First-principles data

When PtNi3O6 (R3, #146) (+1% biaxial strain parallel to (0001)) is calculated with HSE06, the computed direct band gap is 1.990 eV, the highest spin magnetic moment among all atomic sites is 1.725 μB, the energy difference ΔE with respect to the unstrained lattice is 2.287 meV atom⁻¹ and the average in-plane stress (σ_xx + σ_yy)/2 (tensile > 0) is 3.729 GPa.

We ran r2SCAN on PtPdAgMg (Pmmm, #47) and found that its cell volume per atom is 15.8 A^3/atom.

When Ni3SnN (Pm-3m, #221) is calculated with r2SCAN, the cell volume per atom is 11.6 A^3/atom.

We ran HSE06 on ScAg2Si2 (I4/mmm) (on the lattice of EuAg2Si2) and found that its DOS within ~0.2 eV of E_F is 0.236 states/eV per atom.

We ran PET-OMAD-S (machine-learned potential) on Sn3Ge7 (R3m) and found that its ΔH_f is 0.07 eV/atom.

When ZrRh2 (P63/mmc) (on the lattice of NbRh2) is calculated with PBEsol, the DOS within ~0.2 eV of E_F is 0.490 states/eV per atom, the direction-averaged Drude plasma frequency is 3.659 eV, the in-plane Drude plasma frequency is 3.187 eV, the ħω_p,c is 4.454 eV, the (ρλ)_avg over directions is 16.18 10⁻¹⁶ Ω m² and the ρλ perpendicular to the c-axis is 23.85 10⁻¹⁶ Ω m².

When MnFeAgAl3 (I4/mmm) is calculated with PBEsol+SOC, the DOS within ~0.4 eV of E_F is 0.718 states/eV per atom, the highest spin magnetic moment among all atomic sites is 1.858 μB and the largest magnitude of the atomic orbital moment μ_L is 0.034 μB.

We ran LDA on NiAs-type AlAs (P63/mmc, #194) and found that its wavenumber of the lowest-lying optical phonon at the Brillouin zone centre (negative if imaginary) is 158.9 cm^-1.

When LaNiRuGe2 (I-4m2, #119) is calculated with PBEsol, the room-temperature resistivity is 21.4 uOhm cm.

When Sc2Zr2BiSb (I4mm, #107) is calculated with PET-OMat-S (machine-learned potential), the single-crystal elastic constant C44 is 28.40 GPa, the Voigt-Reuss-Hill Poisson ratio ν_VRH is 0.332, the speed of sound (longitudinal, polycrystalline) is 4.123 km s⁻¹, the v_t (polycrystal) is 2.070 km s⁻¹ and the elastic-constant Debye temperature T_D is 240.3 K.

We ran GFN1-xTB (tight binding) on wurtzite BeTe (-0.75% biaxial strain parallel to (11-20)) and found that its cell volume per atom is 21.2 A^3/atom.

We ran PBEsol on BePb4SSe4 (R3m) and found that its direction-averaged hole mass m_h (harmonic mean) is 0.540 m₀.

When ZrIrCoAl (F-43m, #216) (+2.4% equibiaxial strain in (001), other strain components zero) is calculated with MACE-MPA-0 (machine-learned potential), the wavenumber of the lowest-lying optical phonon at the Brillouin zone centre (negative if imaginary) is 138.6 cm^-1.

When Cs2KRbAu2P2 (Pm, #6) is calculated with rMGGAC, the computed electronic band gap is 1.21 eV.

When Sr6ZrO8 (Fm-3m, #225) (at 6 gigapascals) is calculated with PBEsol, the wavenumber of the lowest-lying optical phonon at the Brillouin zone centre (negative if imaginary) is 72.35 cm^-1, the orientation-averaged phonon thermal conductivity at 300 K is 7.239 W/m·K and the orientation-averaged phonon thermal conductivity at 300 K for isotopically pure material is 7.265 W/m·K.

When LaSc2In2N5 (C2/m, #12) (in the unit cell of YSc2In2N5) is calculated with r2SCAN, the mean nearest-neighbour distance is 2.225 Å and the mean La-site bond distance (CN = 6) is 2.446 Å.

We ran PET-OMat-S (machine-learned potential) on RuMoCN (Amm2, #38) and found that its cell volume per atom is 10.2 A^3/atom.

We ran Stillinger-Weber (force field) on Zn2Hg2SeTe3 (P3m1, #156) (-1.6% biaxial strain parallel to (10-10)) (remark: without LO-TO splitting) and found that its highest-frequency Γ mode without LO–TO splitting is 277 cm^-1.

We ran r2SCAN on MgAu2GeO4 (I-4, #82) and found that its DOS within ~0.2 eV of E_F is 0.361 states/eV per atom.

When ScAu4 (I4/m, #87) (+2.4% [110] uniaxial strain) is calculated with PBEsol, the DOS within ~0.2 eV of E_F is 0.274 states/eV per atom, the energy difference ΔE with respect to the unstrained lattice is 3.384 meV atom⁻¹ and the uniaxial stress (+ tensile, − compressive) is 2.610 GPa.

When PdCuAl2 (P4/mmm) (on the lattice of PdCuZn2) is calculated with PBEsol, the DOS within ~0.2 eV of E_F is 0.228 states/eV per atom and the Fermi-surface average of v_F is 10.86 10⁵ m/s.

When La4TeSe3S2 (Pm, #6) is calculated with r²SCAN+D3(BJ), the effective mass of electrons is 0.78 m₀.

We ran PBEsol on BaLaS2F (P4/nmm, #129) (-0.5% biaxial strain parallel to (100)) (remark: without LO-TO splitting) and found that its highest-frequency Γ mode without LO–TO splitting is 367 cm^-1.

When Cs2IrClBr5 (I4mm) is calculated with HSE12s (remark: doubtful), the computed electronic band gap is 1.22 eV.